First-principles data

Within scalar-relativistic LDA, a neutral C atom interacting with a neutral Na atom in vacuum (lowest electronic state found, relative to the separate atoms) (remark: not checked against measurements) is found to have an interatomic potential at 0.07 Å of 8662.3 eV, an interatomic potential at 0.1 Å of 5167.0 eV, an interatomic potential at 0.125 Å of 3627.9 eV, an interatomic potential at 0.15 Å of 2666.2 eV, an interatomic potential at 0.2 Å of 1594.9 eV and an interatomic potential at 0.25 Å of 1057.7 eV.

a neutral H atom interacting with a neutral O atom in vacuum (lowest electronic state found, relative to the separate atoms) was studied in scalar-relativistic ωB97M-V (remark: not checked against measurements), where its interatomic potential at 0.05 Å equals 1737.9 eV, its interatomic potential at 0.07 Å equals 1125.7 eV, its interatomic potential at 0.1 Å equals 690.7 eV, its interatomic potential at 0.125 Å equals 499.0 eV, its interatomic potential at 0.15 Å equals 376.2 eV and its interatomic potential at 0.2 Å equals 229.7 eV.

a neutral Ru atom interacting with a neutral Hg atom in vacuum (lowest electronic state found, relative to the separate atoms) was studied in scalar-relativistic ωB97M-V (remark: not checked against measurements), where its interatomic potential at 0.4 Å equals 7947.1 eV, its interatomic potential at 0.45 Å equals 5531.5 eV, its interatomic potential at 0.5 Å equals 3955.0 eV, its interatomic potential at 0.6 Å equals 2175.5 eV, its interatomic potential at 0.7 Å equals 1259.4 eV and its interatomic potential at 0.8 Å equals 740.6 eV.

a neutral Co atom interacting with a neutral Cd atom in vacuum (lowest electronic state found, relative to the separate atoms) was studied in scalar-relativistic Hartree-Fock (remark: not checked against measurements), where its interatomic potential at 1.3 Å equals 45.55 eV, its interatomic potential at 1.4 Å equals 31.10 eV, its interatomic potential at 1.5 Å equals 21.30 eV, its interatomic potential at 1.6 Å equals 14.80 eV, its interatomic potential at 1.8 Å equals 7.628 eV and its interatomic potential at 2 Å equals 4.197 eV.

Within scalar-relativistic LDA, a neutral He atom interacting with a neutral V atom in vacuum (lowest electronic state found, relative to the separate atoms) (remark: not checked against measurements) is found to have an interatomic potential at 2 Å of -0.032 eV, an interatomic potential at 2.2 Å of -0.013 eV and an interatomic potential at 2.4 Å of -0.003 eV.

Within scalar-relativistic MP2, a neutral Co atom interacting with a neutral Pd atom in vacuum (lowest electronic state found, relative to the separate atoms) (remark: not checked against measurements; less sure, as one determinant describes the pair poorly) is found to have an interatomic potential at 1.5 Å of 9.922 eV and an interatomic potential at 1.6 Å of 5.687 eV.

Within scalar-relativistic LDA, a neutral Na atom interacting with a neutral Kr atom in vacuum (lowest electronic state found, relative to the separate atoms) (remark: not checked against measurements) is found to have an interatomic potential at 0.5 Å of 825.3 eV, an interatomic potential at 0.6 Å of 484.6 eV, an interatomic potential at 0.7 Å of 285.8 eV, an interatomic potential at 0.8 Å of 173.4 eV, an interatomic potential at 0.9 Å of 110.7 eV and an interatomic potential at 1 Å of 74.34 eV.

a neutral O atom interacting with a neutral Co atom in vacuum (lowest electronic state found, relative to the separate atoms) was studied in scalar-relativistic ωB97M-V (remark: not checked against measurements), where its interatomic potential at 0.125 Å equals 10452.9 eV, its interatomic potential at 0.15 Å equals 7561.9 eV, its interatomic potential at 0.2 Å equals 4287.7 eV, its interatomic potential at 0.25 Å equals 2649.6 eV, its interatomic potential at 0.3 Å equals 1758.5 eV and its interatomic potential at 0.35 Å equals 1226.5 eV.

a system of two uncharged Se atoms in free space (lowest electronic state found, relative to the separate atoms) was studied in scalar-relativistic r²SCAN (remark: not checked against measurements), where its interatomic potential at 0.6 Å equals 1049.5 eV, its interatomic potential at 0.7 Å equals 580.5 eV, its interatomic potential at 0.8 Å equals 337.4 eV, its interatomic potential at 0.9 Å equals 207.4 eV, its interatomic potential at 1 Å equals 132.6 eV and its interatomic potential at 1.1 Å equals 86.03 eV.

Within scalar-relativistic Hartree-Fock, a neutral Fe atom interacting with a neutral Ge atom in vacuum (lowest electronic state found, relative to the separate atoms) (remark: not checked against measurements) is found to have an interatomic potential at 0.6 Å of 716.1 eV, an interatomic potential at 0.7 Å of 432.1 eV, an interatomic potential at 0.8 Å of 267.1 eV, an interatomic potential at 0.9 Å of 165.8 eV, an interatomic potential at 1 Å of 104.3 eV and an interatomic potential at 1.1 Å of 66.54 eV.

Within scalar-relativistic ωB97M-V, a neutral He atom interacting with a neutral Ar atom in vacuum (lowest electronic state found, relative to the separate atoms) (remark: the same calculation in r2SCAN missed its lab check on noble gases' repulsion below 80 eV) is found to have an interatomic potential at 0.6 Å of 77.00 eV, an interatomic potential at 0.7 Å of 50.03 eV, an interatomic potential at 0.8 Å of 35.63 eV, an interatomic potential at 0.9 Å of 26.71 eV, an interatomic potential at 1 Å of 19.86 eV and an interatomic potential at 1.1 Å of 14.70 eV.

Within scalar-relativistic r²SCAN, a neutral B atom interacting with a neutral Y atom in vacuum (lowest electronic state found, relative to the separate atoms) (remark: not checked against measurements) is found to have an interatomic potential at 0.4 Å of 838.4 eV, an interatomic potential at 0.45 Å of 607.8 eV, an interatomic potential at 0.5 Å of 451.2 eV, an interatomic potential at 0.6 Å of 264.6 eV, an interatomic potential at 0.7 Å of 162.9 eV and an interatomic potential at 0.8 Å of 101.0 eV.

Within scalar-relativistic MP2, a neutral Ti atom interacting with a neutral Rh atom in vacuum (lowest electronic state found, relative to the separate atoms) (remark: not checked against measurements) is found to have an interatomic potential at 0.7 Å of 530.2 eV, an interatomic potential at 0.8 Å of 297.4 eV, an interatomic potential at 0.9 Å of 171.2 eV, an interatomic potential at 1 Å of 99.80 eV, an interatomic potential at 1.1 Å of 57.39 eV and an interatomic potential at 1.2 Å of 31.08 eV.

Within scalar-relativistic r²SCAN, a neutral Ne atom interacting with a neutral Tl atom in vacuum (lowest electronic state found, relative to the separate atoms) (remark: not checked against measurements; lacks spin-orbit coupling, which matters here) is found to have an interatomic potential at 1.5 Å of 12.38 eV, an interatomic potential at 1.6 Å of 8.198 eV, an interatomic potential at 1.8 Å of 3.663 eV, an interatomic potential at 2 Å of 1.654 eV, an interatomic potential at 2.2 Å of 0.737 eV and an interatomic potential at 2.4 Å of 0.314 eV.

an isolated pair of neutral Ti and Re atoms (lowest electronic state found, relative to the separate atoms) was studied in scalar-relativistic ωB97M-V (remark: not checked against measurements; lacks spin-orbit coupling, which matters here), where its interatomic potential at 1.6 Å equals 1.998 eV, its interatomic potential at 1.8 Å equals -0.728 eV and its interatomic potential at 2 Å equals -1.238 eV.

Within scalar-relativistic CCSD(T), a neutral Be atom interacting with a neutral Y atom in vacuum (lowest electronic state found, relative to the separate atoms) (remark: not checked against measurements) is found to have an interatomic potential at 0.35 Å of 981.0 eV, an interatomic potential at 0.4 Å of 702.1 eV, an interatomic potential at 0.45 Å of 511.7 eV, an interatomic potential at 0.5 Å of 381.0 eV, an interatomic potential at 0.6 Å of 225.3 eV and an interatomic potential at 0.7 Å of 142.4 eV.

a neutral F atom interacting with a neutral Tl atom in vacuum (lowest electronic state found, relative to the separate atoms) was studied in scalar-relativistic Hartree-Fock (remark: not checked against measurements; lacks spin-orbit coupling, which matters here), where its interatomic potential at 1.5 Å equals 4.691 eV, its interatomic potential at 1.6 Å equals 1.136 eV and its interatomic potential at 1.8 Å equals -2.215 eV.

a neutral Li atom interacting with a neutral C atom in vacuum (lowest electronic state found, relative to the separate atoms) was studied in scalar-relativistic PBE0 (remark: not checked against measurements), where its interatomic potential at 0.6 Å equals 36.02 eV, its interatomic potential at 0.7 Å equals 23.10 eV, its interatomic potential at 0.8 Å equals 15.62 eV, its interatomic potential at 0.9 Å equals 10.69 eV, its interatomic potential at 1 Å equals 7.141 eV and its interatomic potential at 1.1 Å equals 4.543 eV.

Within scalar-relativistic MP2, an isolated pair of neutral Sb and Ir atoms (lowest electronic state found, relative to the separate atoms) (remark: not checked against measurements; lacks spin-orbit coupling, which matters here) is found to have an interatomic potential at 1.1 Å of 201.6 eV, an interatomic potential at 1.2 Å of 129.8 eV, an interatomic potential at 1.3 Å of 83.33 eV, an interatomic potential at 1.4 Å of 51.95 eV, an interatomic potential at 1.5 Å of 31.08 eV and an interatomic potential at 1.6 Å of 17.50 eV.

an isolated pair of neutral Li and Cl atoms (lowest electronic state found, relative to the separate atoms) was studied in scalar-relativistic ωB97M-V (remark: not checked against measurements), where its interatomic potential at 1.2 Å equals 6.270 eV, its interatomic potential at 1.3 Å equals 2.306 eV, its interatomic potential at 1.4 Å equals -0.421 eV and its interatomic potential at 1.5 Å equals -2.249 eV.

an isolated pair of neutral Cl and Ga atoms (lowest electronic state found, relative to the separate atoms) was studied in scalar-relativistic PBE0 (remark: not checked against measurements), where its interatomic potential at 1.1 Å equals 50.43 eV, its interatomic potential at 1.2 Å equals 31.81 eV, its interatomic potential at 1.3 Å equals 19.09 eV, its interatomic potential at 1.4 Å equals 10.49 eV, its interatomic potential at 1.5 Å equals 4.751 eV and its interatomic potential at 1.6 Å equals 0.981 eV.

a neutral Sr atom interacting with a neutral Hg atom in vacuum (lowest electronic state found, relative to the separate atoms) was studied in scalar-relativistic MP2 (remark: not checked against measurements), where its interatomic potential at 0.45 Å equals 5002.7 eV, its interatomic potential at 0.5 Å equals 3556.2 eV, its interatomic potential at 0.6 Å equals 1930.6 eV, its interatomic potential at 0.7 Å equals 1132.4 eV, its interatomic potential at 0.8 Å equals 686.7 eV and its interatomic potential at 0.9 Å equals 422.1 eV.

an isolated pair of neutral Ca and Xe atoms (lowest electronic state found, relative to the separate atoms) was studied in scalar-relativistic ωB97M-V (remark: not checked against measurements), where its interatomic potential at 0.6 Å equals 1056.4 eV, its interatomic potential at 0.7 Å equals 637.7 eV, its interatomic potential at 0.8 Å equals 413.0 eV, its interatomic potential at 0.9 Å equals 281.5 eV, its interatomic potential at 1 Å equals 196.9 eV and its interatomic potential at 1.1 Å equals 138.3 eV.

a neutral Sc atom interacting with a neutral Ru atom in vacuum (lowest electronic state found, relative to the separate atoms) was studied in scalar-relativistic ωB97M-V (remark: not checked against measurements), where its interatomic potential at 0.25 Å equals 9599.1 eV, its interatomic potential at 0.3 Å equals 6400.4 eV, its interatomic potential at 0.35 Å equals 4310.9 eV, its interatomic potential at 0.4 Å equals 2997.1 eV, its interatomic potential at 0.45 Å equals 2155.9 eV and its interatomic potential at 0.5 Å equals 1587.8 eV.

a neutral Ti atom interacting with a neutral V atom in vacuum (lowest electronic state found, relative to the separate atoms) was studied in scalar-relativistic r²SCAN (remark: not checked against measurements; r2SCAN's free Ti atom has a configuration that isn't the lowest in CCSD(T); r2SCAN's free V atom has a configuration that isn't the lowest in CCSD(T)), where its interatomic potential at 0.8 Å equals 161.9 eV, its interatomic potential at 0.9 Å equals 97.02 eV, its interatomic potential at 1 Å equals 57.22 eV, its interatomic potential at 1.1 Å equals 33.28 eV, its interatomic potential at 1.2 Å equals 18.38 eV and its interatomic potential at 1.3 Å equals 9.222 eV.

a neutral K atom interacting with a neutral Co atom in vacuum (lowest electronic state found, relative to the separate atoms) was studied in scalar-relativistic MP2 (remark: not checked against measurements), where its interatomic potential at 0.2 Å equals 9684.3 eV, its interatomic potential at 0.25 Å equals 6026.4 eV, its interatomic potential at 0.3 Å equals 3888.2 eV, its interatomic potential at 0.35 Å equals 2601.8 eV, its interatomic potential at 0.4 Å equals 1814.1 eV and its interatomic potential at 0.45 Å equals 1315.8 eV.

Within scalar-relativistic ωB97M-V, a neutral Ge atom interacting with a neutral Hg atom in vacuum (lowest electronic state found, relative to the separate atoms) (remark: not checked against measurements) is found to have an interatomic potential at 0.35 Å of 8835.4 eV, an interatomic potential at 0.4 Å of 6073.9 eV, an interatomic potential at 0.45 Å of 4293.6 eV, an interatomic potential at 0.5 Å of 3071.4 eV, an interatomic potential at 0.6 Å of 1615.4 eV and an interatomic potential at 0.7 Å of 911.3 eV.

a neutral Fe atom interacting with a neutral Rb atom in vacuum (lowest electronic state found, relative to the separate atoms) was studied in scalar-relativistic LDA (remark: not checked against measurements), where its interatomic potential at 0.6 Å equals 876.7 eV, its interatomic potential at 0.7 Å equals 514.3 eV, its interatomic potential at 0.8 Å equals 298.3 eV, its interatomic potential at 0.9 Å equals 175.0 eV, its interatomic potential at 1 Å equals 107.1 eV and its interatomic potential at 1.1 Å equals 66.42 eV.

a neutral N atom interacting with a neutral I atom in vacuum (lowest electronic state found, relative to the separate atoms) was studied in scalar-relativistic r²SCAN (remark: not checked against measurements), where its interatomic potential at 0.5 Å equals 779.5 eV, its interatomic potential at 0.6 Å equals 443.9 eV, its interatomic potential at 0.7 Å equals 266.7 eV, its interatomic potential at 0.8 Å equals 169.0 eV, its interatomic potential at 0.9 Å equals 110.0 eV and its interatomic potential at 1 Å equals 69.43 eV.

Within scalar-relativistic CCSD(T), a neutral Cl atom interacting with a neutral Ta atom in vacuum (lowest electronic state found, relative to the separate atoms) (remark: not checked against measurements) is found to have an interatomic potential at 0.9 Å of 206.8 eV.

an isolated pair of neutral Br atoms (lowest electronic state found, relative to the separate atoms) was studied in scalar-relativistic PBE0 (remark: not checked against measurements), where its interatomic potential at 0.3 Å equals 7896.0 eV, its interatomic potential at 0.35 Å equals 5318.5 eV, its interatomic potential at 0.4 Å equals 3711.9 eV, its interatomic potential at 0.45 Å equals 2643.7 eV, its interatomic potential at 0.5 Å equals 1946.9 eV and its interatomic potential at 0.6 Å equals 1096.9 eV.

a neutral Y atom interacting with a neutral Cd atom in vacuum (lowest electronic state found, relative to the separate atoms) was studied in scalar-relativistic MP2 (remark: not checked against measurements), where its interatomic potential at 1.6 Å equals 20.54 eV, its interatomic potential at 1.8 Å equals 10.29 eV, its interatomic potential at 2 Å equals 5.238 eV, its interatomic potential at 2.2 Å equals 2.668 eV, its interatomic potential at 2.6 Å equals 0.539 eV and its interatomic potential at 2.8 Å equals 0.068 eV.